Relaxed structures from a DFT study of Ga on Si's site near the interface of SiO2 on the polar faces of Al0.25Ga0.75N

They can include metastable forms and reference structures, such as a clean host or a free molecule. Learned potentials proposed many of the starting structures, and made any amorphous part.

A periodic cell (Al20Ga60H6N75O73Si32, net moment 1 μB), relaxed in r2SCAN:
266
Lattice="11.4786 0 0 -0.4415 11.4701 0 0.8757 -0.6175 24.9292" pbc="T T T"
N 8.507 7.153 0.466
N 9.42 4.114 0.684
N 0.179 6.392 0.731
N 5.431 7.895 0.735
N 4.634 11.034 0.661
N 1.062 3.339 0.839
N 6.257 4.868 0.765
N 3.309 5.661 0.781
N 10.81 9.53 0.827
N 1.913 0.356 0.865
N 10.415 1.087 0.906
N 7.252 1.873 0.871
N 7.789 10.285 0.86
N 4.171 2.642 0.998
N 2.372 8.736 1.054
Ga 8.056 5.377 1.249
Ga 10.324 7.679 1.228
Ga 11.17 4.644 1.343
Ga 7.249 8.471 1.325
Ga 6.814 0.062 1.377
Ga 3.757 0.803 1.383
Al 0.631 1.599 1.445
Ga 9.05 2.344 1.394
Al 5.039 6.134 1.425
Ga 1.909 6.903 1.405
Ga 4.185 9.284 1.371
Al 1.077 10.041 1.357
Al 9.512 10.809 1.408
Ga 5.945 3.14 1.516
Ga 2.813 3.903 1.46
N 8.059 5.421 3.245
N 10.296 7.694 3.218
N 6.799 0.066 3.327
N 3.744 0.823 3.34
N 0.652 1.615 3.316
N 9.002 2.37 3.343
N 11.19 4.653 3.292
N 5.027 6.189 3.318
N 7.183 8.452 3.276
N 4.159 9.205 3.341
N 1.105 9.973 3.277
N 9.466 10.763 3.295
N 5.937 3.179 3.43
N 2.83 3.96 3.389
N 1.982 6.953 3.366
Ga 1.962 0.311 3.925
Ga 10.35 1.09 3.928
Ga 9.412 4.175 3.927
Al 6.349 4.947 3.94
Ga 0.16 6.441 3.916
Ga 8.541 7.192 3.905
Al 5.463 7.952 3.925
Al 2.399 8.733 3.924
Ga 10.788 9.474 3.89
Ga 7.688 10.248 3.925
Ga 7.242 1.849 3.982
Ga 4.151 2.626 3.975
Ga 1.047 3.401 3.963
Al 3.289 5.703 3.963
Ga 4.608 11.009 3.978
N 6.349 4.952 5.834
N 5.442 7.998 5.823
N 2.421 8.718 5.848
N 10.787 9.491 5.834
N 1.954 0.326 5.86
N 10.34 1.09 5.866
N 7.215 1.819 5.917
N 4.136 2.63 5.912
N 1.009 3.422 5.893
N 9.461 4.191 5.877
N 3.258 5.729 5.853
N 0.195 6.427 5.881
N 8.545 7.223 5.86
N 7.645 10.288 5.886
N 4.622 10.993 5.929
Al 1.943 6.96 6.443
Al 6.791 0.069 6.504
Ga 3.717 0.824 6.507
Ga 0.629 1.605 6.497
Ga 9.005 2.377 6.466
Ga 5.922 3.168 6.505
Ga 2.795 3.935 6.479
Al 11.197 4.673 6.473
Ga 8.103 5.441 6.531
Ga 5.036 6.221 6.535
Ga 10.319 7.724 6.483
Ga 7.203 8.486 6.518
Al 4.162 9.233 6.477
Ga 1.071 10.012 6.478
Ga 9.451 10.763 6.465
N 1.943 6.945 8.341
N 6.781 0.094 8.396
N 0.663 1.567 8.436
N 8.998 2.373 8.385
N 2.819 3.907 8.408
N 11.197 4.653 8.355
N 10.295 7.76 8.425
N 4.196 9.217 8.386
N 1.082 10.082 8.44
N 9.46 10.757 8.399
N 3.686 0.874 8.455
N 5.882 3.217 8.456
N 8.053 5.429 8.482
N 5.077 6.232 8.521
N 7.154 8.467 8.479
Al 4.129 2.667 8.946
Ga 2.395 8.745 8.931
Ga 10.325 1.09 8.994
Ga 7.228 1.899 9.028
Ga 9.433 4.152 9.037
Ga 3.287 5.672 9.049
Ga 0.133 6.45 8.959
Ga 7.681 10.269 9.011
Ga 4.576 11.03 9.036
Al 1.969 0.357 9.068
Ga 1.043 3.381 9.059
Ga 8.536 7.226 9.117
Ga 10.797 9.526 9.097
Al 6.336 4.942 9.15
Al 5.439 7.996 9.167
N 4.09 2.73 10.775
N 10.313 1.114 10.896
N 9.443 4.098 10.947
N 0.165 6.482 10.88
N 2.375 8.677 10.861
N 7.712 10.283 10.923
N 1.998 0.385 11.013
N 7.268 1.912 10.973
N 1 3.308 11.003
N 3.214 5.717 11.031
N 4.539 11.02 11.023
N 6.322 4.936 11.111
N 8.555 7.234 11.051
N 10.844 9.573 11.092
Al 1.886 6.948 11.198
N 5.356 8.076 11.155
Ga 6.805 0.108 11.503
Ga 3.81 1.003 11.5
Ga 11.207 4.671 11.544
Al 0.563 1.538 11.579
Al 9.029 2.363 11.567
Ga 5.831 3.085 11.563
Ga 1.194 10.043 11.604
Ga 9.449 10.825 11.552
Ga 2.76 3.889 11.663
Ga 8.17 5.404 11.671
Ga 7.235 8.529 11.679
Al 3.953 9.333 11.656
Ga 4.977 6.218 11.821
Ga 10.345 7.735 11.758
O 5.088 2.005 13.001
O 2.618 9.76 13.091
O 11.725 0.977 13.204
H 2.81 3.793 13.18
O 6.953 -0.099 13.267
O 9.3 2.129 13.261
O 11.384 5.17 13.277
H 10.553 7.859 13.27
O 8.685 5.274 13.388
O 7.58 8.889 13.441
O 4.936 6.096 13.652
O 9.108 11.035 13.722
Si 10.3 1.09 13.97
Si 7.532 10.387 14.007
Si 10.074 5.266 14.201
Si 5.21 2.344 14.596
O 6.357 3.51 14.726
O 3.22 7.747 14.672
Si 2.951 9.332 14.675
O 4.349 10.117 14.826
Si 4.082 6.396 14.988
O 3.724 2.735 15.103
O 10.14 4.02 15.218
O 10.068 6.58 15.186
O 2.953 5.247 15.254
O 5.697 1.091 15.46
O 10.603 1.472 15.509
O 6.92 10.458 15.509
O 1.135 3.238 15.664
Si 5.391 10.984 15.719
Si 2.671 3.746 15.801
O 1.805 9.635 15.777
O 7.7 5.648 15.878
Si 11.049 2.972 16.009
Si 7.085 4.132 16.048
Si 8.898 6.716 16.278
O 4.965 6.609 16.37
O 8.572 8.31 16.496
O 10.785 9.803 16.547
O 8.104 3.064 16.717
O 5.875 4.29 17.122
Si 0.809 9.422 17.066
O 4.891 10.729 17.207
Si 9.376 9.474 17.306
O 2.977 3.721 17.368
O 10.599 3.109 17.571
O 0.747 7.878 17.631
O 8.479 10.794 17.605
Si 5.494 5.76 17.686
O 9.386 6.226 17.743
Si 9.037 3.012 18.057
O 1.291 10.453 18.244
O 6.822 6.284 18.509
Si 5.306 -0.238 18.724
Si 2.994 4.596 18.707
O 4.284 5.585 18.739
O 1.662 5.524 18.765
O 9.832 9.002 18.795
Si 8.392 0.107 18.942
O 4.43 1.118 18.915
O 8.879 1.634 18.86
Si 8.346 5.807 18.914
Si 1.194 7.064 18.991
O 6.811 0.104 19.142
O 8.526 4.198 19.052
O 2.508 7.889 19.408
O 4.296 9.938 19.485
Si 1.616 -0.47 19.791
O 3.132 3.452 19.837
O 2.124 1.047 20.015
Si 3.519 1.89 20.029
O 11.506 6.952 20.148
Si 9.868 9.881 20.167
O 8.559 10.812 20.239
O 11.112 10.902 20.236
O 8.831 6.526 20.27
Si 3.239 9.035 20.279
O 2.045 10.04 20.766
Si 10.136 7.149 21.004
O 9.951 8.733 21.285
O 4.386 1.918 21.393
O 3.938 8.286 21.487
O 5.715 -0.251 22.144
O 10.044 6.468 22.514
Si 5.219 1.21 22.569
Ga 3.01 8.055 22.966
O 5.394 4.367 23.249
O 1.438 7.261 23.168
O 6.005 8.635 23.227
O 6.42 2.012 23.319
O 11.476 4.263 23.277
O 1.6 0.364 23.353
O 10.312 1.866 23.382
O 8.796 4.053 23.391
O 2.749 4.652 23.4
O 7.336 6.243 23.419
O 8.624 8.309 23.564
O 10.281 10.283 23.623
Ga 5.93 10.379 23.585
O 7.692 10.88 23.612
O 4.092 0.843 23.742
Ga 7.021 3.741 23.734
Ga 1.174 5.56 23.674
O 4.508 6.711 23.679
Si 8.92 6.733 23.653
Ga 11.355 0.487 23.849
Si 10.234 3.412 23.794
O 2.892 9.686 23.8
Si 4.169 5.079 23.926
Si 6.103 7.239 23.901
Si 2.913 -0.243 24.015
Si 8.808 9.829 24.012
H 2.001 2.759 24.745
H 11.671 8.96 24.73
H 8.08 1.219 24.776
H 5.102 2.034 24.911

A periodic cell (Al20Ga60H6N75O73Si32, charge +1), relaxed in r2SCAN:
266
Lattice="11.4786 0 0 -0.4415 11.4701 0 0.8757 -0.6175 24.9292" pbc="T T T"
N 8.512 7.155 0.467
N 9.428 4.115 0.687
N 0.183 6.394 0.748
N 5.434 7.897 0.737
N 4.635 11.035 0.674
N 1.069 3.336 0.84
N 6.263 4.869 0.766
N 3.31 5.665 0.787
N 10.813 9.532 0.835
N 1.922 0.345 0.855
N 10.42 1.085 0.904
N 7.257 1.873 0.872
N 7.79 10.286 0.862
N 4.177 2.642 1.007
N 2.365 8.742 1.03
Ga 8.062 5.378 1.248
Ga 10.323 7.683 1.231
Ga 11.176 4.639 1.346
Ga 7.25 8.474 1.325
Ga 6.817 0.062 1.38
Ga 3.76 0.802 1.39
Al 0.637 1.592 1.439
Ga 9.056 2.343 1.39
Al 5.044 6.134 1.424
Ga 1.919 6.93 1.399
Ga 4.163 9.279 1.359
Al 1.084 10.031 1.368
Al 9.513 10.81 1.407
Ga 5.951 3.14 1.514
Ga 2.817 3.905 1.463
N 8.064 5.421 3.247
N 10.299 7.694 3.224
N 6.803 0.067 3.331
N 3.745 0.824 3.348
N 0.657 1.613 3.315
N 9.008 2.369 3.342
N 11.195 4.652 3.297
N 5.031 6.188 3.319
N 7.188 8.451 3.278
N 4.162 9.206 3.347
N 1.105 9.976 3.294
N 9.468 10.763 3.296
N 5.943 3.178 3.431
N 2.834 3.959 3.393
N 1.982 6.953 3.376
Ga 1.966 0.316 3.93
Ga 10.354 1.089 3.926
Ga 9.414 4.173 3.925
Al 6.353 4.946 3.939
Ga 0.16 6.44 3.915
Ga 8.542 7.191 3.905
Al 5.469 7.95 3.922
Al 2.403 8.735 3.917
Ga 10.784 9.474 3.892
Ga 7.69 10.248 3.925
Ga 7.247 1.85 3.981
Ga 4.157 2.628 3.975
Ga 1.053 3.399 3.962
Al 3.297 5.7 3.962
Ga 4.613 11.011 3.976
N 6.353 4.952 5.834
N 5.446 7.999 5.823
N 2.425 8.718 5.849
N 10.792 9.49 5.84
N 1.957 0.324 5.869
N 10.344 1.089 5.867
N 7.22 1.819 5.918
N 4.141 2.63 5.914
N 1.014 3.42 5.895
N 9.465 4.191 5.878
N 3.26 5.729 5.855
N 0.199 6.427 5.884
N 8.549 7.223 5.863
N 7.65 10.288 5.888
N 4.625 10.993 5.931
Al 1.948 6.961 6.442
Al 6.796 0.07 6.503
Ga 3.722 0.825 6.507
Ga 0.63 1.605 6.498
Ga 9.008 2.376 6.465
Ga 5.927 3.168 6.503
Ga 2.799 3.933 6.476
Al 11.201 4.671 6.471
Ga 8.106 5.44 6.528
Ga 5.041 6.222 6.533
Ga 10.322 7.722 6.482
Ga 7.207 8.487 6.517
Al 4.166 9.233 6.477
Ga 1.075 10.009 6.482
Ga 9.453 10.764 6.465
N 1.946 6.947 8.345
N 6.784 0.094 8.397
N 0.666 1.568 8.441
N 9.002 2.372 8.385
N 2.822 3.908 8.409
N 11.201 4.657 8.357
N 10.299 7.761 8.43
N 4.199 9.218 8.388
N 1.085 10.083 8.446
N 9.465 10.756 8.403
N 3.69 0.875 8.457
N 5.886 3.217 8.456
N 8.056 5.43 8.483
N 5.079 6.234 8.521
N 7.157 8.467 8.481
Al 4.135 2.667 8.943
Ga 2.4 8.748 8.937
Ga 10.328 1.09 8.996
Ga 7.231 1.899 9.027
Ga 9.435 4.152 9.032
Ga 3.292 5.675 9.046
Ga 0.139 6.451 8.957
Ga 7.684 10.269 9.013
Ga 4.579 11.03 9.039
Al 1.974 0.358 9.073
Ga 1.048 3.381 9.054
Al 6.337 4.942 9.146
Ga 8.537 7.225 9.11
Ga 10.801 9.528 9.102
Al 5.441 7.998 9.168
N 4.087 2.734 10.776
N 10.315 1.113 10.898
N 9.446 4.099 10.944
N 0.165 6.49 10.884
N 2.378 8.68 10.866
N 7.715 10.284 10.924
N 2.002 0.39 11.018
N 7.269 1.914 10.972
N 0.997 3.312 11.004
N 3.215 5.719 11.031
N 4.54 11.023 11.024
N 6.322 4.936 11.108
N 8.557 7.236 11.053
N 10.847 9.576 11.107
Al 1.89 6.954 11.205
N 5.359 8.078 11.157
Ga 6.806 0.109 11.503
Ga 3.816 1.006 11.517
Ga 11.205 4.674 11.544
Al 0.564 1.536 11.583
Al 9.029 2.363 11.568
Ga 5.835 3.085 11.565
Ga 2.762 3.894 11.645
Ga 1.204 10.05 11.621
Ga 9.446 10.829 11.571
Ga 8.164 5.401 11.664
Ga 10.343 7.736 11.744
Ga 7.233 8.534 11.683
Al 3.956 9.337 11.663
Ga 4.98 6.222 11.825
O 5.079 1.992 12.992
O 2.61 9.776 13.093
O 11.724 0.977 13.206
H 2.781 3.789 13.172
O 6.953 -0.095 13.266
O 9.305 2.138 13.26
O 11.373 5.18 13.274
H 10.529 7.86 13.271
O 8.68 5.258 13.38
O 7.586 8.894 13.441
O 4.934 6.086 13.651
O 9.106 11.041 13.716
Si 10.299 1.096 13.974
Si 7.528 10.393 14.012
Si 10.066 5.264 14.203
Si 5.196 2.334 14.593
O 3.206 7.74 14.64
O 6.347 3.496 14.717
Si 2.943 9.327 14.675
O 4.35 10.097 14.822
Si 4.069 6.394 14.981
O 3.704 2.737 15.073
O 10.137 4.029 15.227
O 2.937 5.244 15.232
O 10.047 6.592 15.168
O 5.666 1.078 15.459
O 10.595 1.476 15.512
O 6.913 10.462 15.51
O 1.125 3.24 15.666
Si 5.378 10.972 15.725
Si 2.661 3.746 15.794
O 1.801 9.626 15.779
O 7.688 5.648 15.857
Si 11.041 2.974 16.019
Si 7.072 4.131 16.039
Si 8.877 6.721 16.27
O 4.941 6.61 16.367
O 8.561 8.314 16.488
O 10.779 9.801 16.544
O 8.095 3.069 16.709
O 5.861 4.295 17.108
Si 0.8 9.417 17.068
O 4.878 10.705 17.209
Si 9.369 9.476 17.305
O 2.985 3.723 17.354
O 10.585 3.109 17.576
O 0.732 7.87 17.625
O 8.472 10.796 17.602
Si 5.479 5.761 17.682
O 9.372 6.223 17.729
Si 9.02 3.012 18.056
O 1.285 10.443 18.249
O 6.811 6.288 18.497
Si 5.292 -0.25 18.725
Si 2.985 4.589 18.7
O 4.276 5.579 18.74
O 1.65 5.514 18.753
O 9.823 9.001 18.793
Si 8.378 0.105 18.94
O 4.421 1.112 18.898
O 8.855 1.635 18.856
Si 8.334 5.808 18.906
O 8.509 4.199 19.048
Si 1.187 7.054 18.981
O 6.798 0.089 19.142
O 2.508 7.877 19.383
O 4.277 9.938 19.504
Si 1.609 -0.486 19.799
O 3.113 3.439 19.823
O 2.134 1.023 20.034
Si 3.518 1.883 20.018
O 11.509 6.953 20.152
Si 9.858 9.883 20.165
O 8.549 10.814 20.238
O 11.102 10.904 20.236
O 8.828 6.524 20.261
Si 3.221 9.015 20.277
O 2.018 10.003 20.772
Si 10.13 7.152 20.995
O 9.94 8.735 21.282
O 4.408 1.929 21.37
O 3.918 8.236 21.473
O 5.694 -0.244 22.166
O 10.051 6.478 22.512
Si 5.219 1.235 22.566
Ga 3.093 8.063 23.022
O 5.975 8.634 23.231
O 1.602 0.338 23.347
O 6.442 2.015 23.305
O 5.392 4.34 23.26
O 11.484 4.282 23.287
O 1.495 7.293 23.264
O 10.333 1.875 23.38
O 8.81 4.063 23.395
O 2.752 4.656 23.4
O 7.341 6.236 23.419
O 8.604 8.306 23.568
O 10.271 10.281 23.624
Ga 5.913 10.38 23.6
O 7.678 10.875 23.617
O 4.078 0.91 23.738
Ga 7.035 3.745 23.732
Ga 1.188 5.567 23.69
O 4.53 6.693 23.672
Si 8.925 6.732 23.652
O 3.014 9.747 23.741
Ga 11.359 0.482 23.843
Si 10.246 3.419 23.797
Si 4.173 5.068 23.931
Si 6.117 7.239 23.904
Si 2.936 -0.219 24.003
Si 8.799 9.827 24.013
H 2.009 2.759 24.746
H 11.68 8.961 24.737
H 8.083 1.216 24.776
H 5.095 2.03 24.919

A periodic cell (Al20Ga60H6N75O73Si32, charge +1), relaxed in r2SCAN:
266
Lattice="11.4786 0 0 -0.4415 11.4701 0 0.8757 -0.6175 24.9292" pbc="T T T"
N 8.503 7.153 0.475
N 2.347 8.763 0.644
N 4.628 11.035 0.631
N 9.409 4.124 0.696
N 0.176 6.41 0.718
N 5.432 7.895 0.717
N 6.255 4.866 0.759
N 3.308 5.673 0.762
N 10.781 9.537 0.831
N 7.79 10.294 0.847
N 1.905 0.402 0.886
N 10.386 1.098 0.94
N 7.236 1.872 0.877
N 1.046 3.363 0.869
N 4.154 2.664 0.978
Ga 10.31 7.694 1.214
Ga 3.751 0.82 1.347
Ga 11.162 4.657 1.341
Ga 8.045 5.386 1.255
Ga 1.936 6.995 1.329
Ga 7.233 8.483 1.312
Ga 4.108 9.264 1.289
Al 1.09 10.035 1.26
Ga 6.804 0.055 1.372
Ga 9.026 2.353 1.411
Al 5.034 6.14 1.406
Al 9.504 10.817 1.426
Al 0.609 1.62 1.462
Ga 5.928 3.142 1.511
Ga 2.799 3.932 1.454
N 8.051 5.43 3.25
N 10.293 7.7 3.21
N 1.113 9.971 3.217
N 6.793 0.067 3.321
N 3.743 0.832 3.318
N 0.638 1.624 3.334
N 11.184 4.672 3.295
N 5.022 6.195 3.304
N 1.982 6.977 3.311
N 7.178 8.46 3.267
N 4.137 9.207 3.281
N 9.459 10.769 3.309
N 8.991 2.382 3.36
N 5.928 3.184 3.426
N 2.825 3.97 3.387
Ga 1.96 0.304 3.886
Ga 10.34 1.096 3.93
Ga 9.404 4.188 3.925
Al 6.337 4.954 3.932
Al 3.28 5.721 3.934
Ga 0.173 6.463 3.891
Ga 8.536 7.204 3.893
Al 5.447 7.965 3.891
Al 2.395 8.745 3.892
Ga 10.804 9.483 3.859
Ga 7.681 10.249 3.921
Ga 4.594 11.002 3.944
Ga 7.227 1.852 3.976
Ga 4.141 2.63 3.962
Ga 1.046 3.411 3.954
N 1.952 0.328 5.84
N 6.344 4.958 5.829
N 3.251 5.741 5.835
N 5.436 8.009 5.802
N 2.418 8.726 5.828
N 10.79 9.497 5.819
N 10.334 1.095 5.872
N 7.21 1.824 5.915
N 4.132 2.636 5.904
N 1.008 3.431 5.89
N 9.46 4.199 5.88
N 0.197 6.438 5.868
N 8.543 7.232 5.855
N 7.641 10.293 5.885
N 4.617 10.996 5.909
Al 1.943 6.971 6.428
Al 6.783 0.072 6.492
Ga 3.715 0.826 6.487
Ga 0.631 1.607 6.478
Ga 8.998 2.381 6.459
Ga 5.916 3.172 6.494
Ga 2.797 3.944 6.461
Al 11.198 4.685 6.459
Ga 8.097 5.449 6.518
Ga 5.03 6.232 6.514
Ga 10.32 7.732 6.464
Ga 7.194 8.491 6.503
Al 4.157 9.241 6.46
Ga 1.071 10.018 6.462
Ga 9.449 10.763 6.452
N 11.198 4.662 8.349
N 1.942 6.953 8.335
N 6.779 0.097 8.39
N 3.687 0.878 8.444
N 0.664 1.571 8.426
N 8.996 2.376 8.382
N 2.822 3.911 8.4
N 10.294 7.767 8.419
N 4.194 9.222 8.377
N 1.081 10.087 8.433
N 9.459 10.758 8.395
N 5.882 3.219 8.451
N 8.052 5.436 8.476
N 5.075 6.237 8.51
N 7.152 8.471 8.473
Al 4.132 2.667 8.938
Ga 0.137 6.457 8.944
Ga 2.397 8.754 8.925
Ga 10.327 1.093 8.982
Ga 7.224 1.9 9.024
Ga 1.047 3.382 9.038
Ga 9.432 4.157 9.022
Ga 3.289 5.678 9.035
Ga 7.679 10.273 9.007
Ga 4.575 11.034 9.03
Al 1.973 0.361 9.058
Al 6.333 4.943 9.137
Ga 8.532 7.231 9.102
Ga 10.799 9.532 9.088
Al 5.436 8 9.157
N 4.09 2.733 10.777
N 10.313 1.115 10.887
N 9.448 4.1 10.935
N 0.162 6.493 10.874
N 2.376 8.684 10.859
N 7.712 10.286 10.923
N 2.003 0.391 11.006
N 7.268 1.914 10.973
N 0.999 3.31 10.99
N 3.213 5.718 11.024
N 8.55 7.241 11.049
N 4.543 11.023 11.02
N 6.325 4.931 11.099
N 10.845 9.579 11.1
Al 1.889 6.956 11.195
N 5.356 8.077 11.151
Ga 6.803 0.11 11.512
Ga 3.815 1.003 11.515
Ga 11.208 4.674 11.527
Al 0.564 1.536 11.571
Al 9.029 2.363 11.565
Ga 5.832 3.082 11.573
Ga 2.761 3.894 11.642
Ga 1.204 10.055 11.609
Ga 9.443 10.831 11.565
Ga 8.162 5.402 11.658
Ga 10.34 7.739 11.73
Ga 7.226 8.538 11.687
Al 3.955 9.337 11.657
Ga 4.983 6.217 11.809
O 5.077 1.978 13.008
O 2.635 9.779 13.091
O 11.727 0.961 13.19
H 2.773 3.78 13.169
O 6.964 -0.07 13.278
O 9.32 2.138 13.256
O 11.393 5.158 13.261
H 10.514 7.857 13.262
O 8.701 5.245 13.37
O 7.563 8.909 13.448
O 4.974 6.042 13.631
O 9.106 11.039 13.729
Si 10.308 1.09 13.969
Si 7.522 10.405 14.031
Si 10.089 5.245 14.192
Si 5.205 2.301 14.615
O 3.252 7.719 14.579
O 6.379 3.445 14.73
Si 2.981 9.303 14.661
O 4.384 10.068 14.837
Si 4.112 6.379 14.954
O 3.725 2.74 15.101
O 10.159 4.018 15.226
O 2.969 5.247 15.23
O 10.081 6.576 15.152
O 5.631 1.043 15.511
O 10.624 1.47 15.504
O 6.918 10.472 15.538
O 1.15 3.243 15.675
Si 2.684 3.758 15.809
O 7.733 5.617 15.849
O 1.863 9.576 15.792
Si 5.372 10.938 15.785
Si 11.067 2.965 16.02
Si 7.105 4.102 16.038
O 5 6.617 16.326
Si 8.918 6.695 16.266
O 8.605 8.29 16.488
O 10.868 9.7 16.579
O 8.121 3.041 16.718
O 5.894 4.299 17.102
Si 0.905 9.406 17.113
Si 9.437 9.427 17.317
O 4.858 10.615 17.263
O 2.991 3.768 17.372
O 10.611 3.09 17.577
Si 5.546 5.784 17.649
O 8.572 10.773 17.596
O 9.433 6.197 17.718
O 0.956 7.912 17.793
Si 9.048 2.992 18.063
O 1.366 10.518 18.217
O 6.882 6.299 18.462
Si 3.085 4.618 18.725
O 4.348 5.639 18.714
Si 5.333 -0.373 18.8
O 9.86 8.945 18.81
Si 8.436 0.068 18.928
O 8.875 1.611 18.858
O 1.763 5.54 18.884
Si 8.391 5.801 18.901
O 4.444 0.975 18.998
O 8.545 4.189 19.048
O 6.855 0.011 19.107
Si 1.302 7.068 19.164
O 4.4 9.807 19.643
Si 1.64 -0.381 19.745
O 3.312 3.457 19.817
O 2.553 7.862 19.794
O 2.072 1.168 19.937
Si 3.543 1.871 20.026
O 11.535 6.907 20.213
Si 9.91 9.856 20.163
O 8.599 10.785 20.233
O 11.144 10.891 20.184
O 8.865 6.521 20.26
Si 3.253 9.112 20.55
O 2.114 10.245 20.768
Si 10.157 7.134 21.029
O 9.997 8.725 21.299
O 4.346 1.86 21.43
O 3.799 8.532 21.939
O 5.763 -0.282 22.124
O 10.065 6.44 22.528
Si 5.221 1.167 22.57
O 1.438 7.186 23.17
O 6.055 8.621 23.223
O 6.448 1.943 23.309
O 5.37 4.194 23.25
O 11.482 4.186 23.278
O 10.165 1.851 23.421
O 8.792 4.083 23.389
O 2.765 4.596 23.401
O 7.37 6.228 23.405
O 1.56 0.858 23.529
Ga 2.923 8.185 23.516
Ga 1.187 5.478 23.646
O 4.629 6.591 23.586
O 8.677 8.304 23.559
O 10.326 10.314 23.621
Ga 5.987 10.368 23.586
O 7.738 10.874 23.571
O 4.128 0.732 23.74
Ga 7.036 3.711 23.733
Si 8.941 6.72 23.661
O 2.155 9.858 23.669
Si 10.201 3.402 23.807
Ga 11.3 0.548 23.879
Si 4.198 5.026 23.9
Si 6.13 7.206 23.88
Si 2.754 -0.081 24.034
Si 8.852 9.828 24
H 11.63 9.001 24.735
H 8.085 1.222 24.781
H 1.961 2.727 24.773
H 5.088 2.073 24.892
